Q: What does r2SCAN+rVV10 give for a 5-atom Rh cluster on hydroxylated monoclinic HfO2(-111), with 2.3 terminal OH and 2.3 bridging OH per nm² (lowest form found, unreacted with the surface) (remark: this method missed its lab check; may include a change of the surface itself; rests on an intact structure that is metastable against reacting with the surface)?
A: The detachment energy of one atom to an isolated adatom is 1.22 eV.

Q: What does RPBE give for a 5-atom Sb cluster on bare RuO2(110) (lowest form found, unreacted with the surface) (remark: the same calculation in r2SCAN+rVV10 missed its lab check; the program warned about an electronic state; the slab's magnetism may be an artefact)?
A: The detachment energy of one atom to an isolated adatom is 0.63 eV.

Q: What does rev-vdW-DF2 give for a 4-atom Rh cluster on bare monoclinic WO3(001) (lowest form found, unreacted with the surface) (remark: the same calculation in r2SCAN+rVV10 missed its lab check; an atom lies within the surface)?
A: The detachment energy of one atom to an isolated adatom is 1.31 eV.

Q: What does r2SCAN+rVV10 give for a 5-atom Pt cluster on β-Si₃N₄(10-10) with 4.5 NH₂ and 4.5 NH per nm² (minimum-energy configuration found, non-reacted with the surface) (remark: this method missed its lab check; an atom lies within the surface; may include a change of the surface itself; a lower flat form between the capping groups may have been missed; rests on an intact structure that is metastable against reacting with the surface; the flat form isn't level)?
A: The detachment energy of one atom to an isolated adatom is 1.80 eV.

Task: estimate the r2SCAN+rVV10 result for Mg_5/Ge(100)-p(2×2), clean, asymmetric dimers (minimum-energy configuration found, non-reacted with the surface) (remark: this method missed its lab check; an atom lies within the surface; may include a change of the surface itself; a larger cell may hold a lower, longer shape; the flat form isn't level).
Answer: detachment energy of one atom to an isolated adatom 0.35 eV

Task: estimate the r2SCAN+rVV10 result for a 4-atom Mg cluster on bare WC(0001), ending in W (lowest form found, unreacted with the surface) (remark: this method missed its lab check; the program warned about an electronic state).
Answer: detachment energy of one atom to an isolated adatom 0.24 eV

Q: What does RPBE give for an adsorbed cobalt cluster of 4 atoms on clean IrO₂(110) (minimum-energy configuration found, non-reacted with the surface) (remark: the same calculation in r2SCAN+rVV10 missed its lab check; may include a change of the surface itself; rests on an intact structure that is metastable against reacting with the surface; the thin slab distorts)?
A: The detachment energy of one atom to an isolated adatom is 0.84 eV.